Calculations on gaseous Mo(CO)2(N2)⁺ (quartet, cation of: dicarbonyl(dinitrogen)molybdenum) with ωB97X-D3(BJ) (remark: a ground state's spin is unsure) yield a smallest molybdenum–carbon internuclear separation (central atom to ligand) of 2.017 Å, a largest Mo–C separation between centre and ligand of 2.081 Å, a central atom–ligand distance d(Mo–N) of 2.221 Å, a bond angle ∠(C–Mo–C) of 88 deg, a smallest angle subtended at molybdenum by its carbon and nitrogen neighbours of 94 deg and a maximum bond angle θ(C-Mo-N) of 178 deg. Calculations on gaseous Mo(cod)(CO)2 (name: dicarbonyl(1,5-cyclooctadiene)molybdenum) with ωB97X-D3(BJ) yield a smallest molybdenum–carbon internuclear separation (central atom to ligand) of 1.933 Å, a largest Mo–C separation between centre and ligand of 2.355 Å, a bond angle ∠(C–Mo–C) of 85 deg, a smallest C-Mo-cod angle of 95 degrees and a largest C-Mo-cod angle of 137 degrees. With ωB97X-D3(BJ), we obtain for gaseous Mo(C4H6)(CO)2⁻ (doublet, anion of: (butadiene)dicarbonylmolybdenum) a smallest molybdenum–carbon internuclear separation (central atom to ligand) of 1.891 Å, a largest Mo–C separation between centre and ligand of 2.283 Å, a bond angle ∠(C–Mo–C) of 87 deg, a smallest C-Mo-C4H6 angle of 107 degrees and a largest C-Mo-C4H6 angle of 146 degrees. With ωB97X-D3(BJ), we obtain for gaseous Mo(CO)5(PMe3)⁺ (doublet, cation of: pentacarbonyl(trimethylphosphine)molybdenum) a smallest molybdenum–carbon internuclear separation (central atom to ligand) of 2.092 Å, a largest Mo–C separation between centre and ligand of 2.114 Å, a r(Mo-P) of 2.509 Å, a smallest ∠(C–Mo–C) of 84 deg, a maximum C-Mo-C angle of 177 deg and a smallest angle subtended at molybdenum by its carbon and phosphorus neighbours of 87 deg.